Simulation summary

PBE run on TiTaSi4 (titanium tantalum silicide) in F222, (110) face, 4.1 Å thick film finished: vacuum work function = 3.89 eV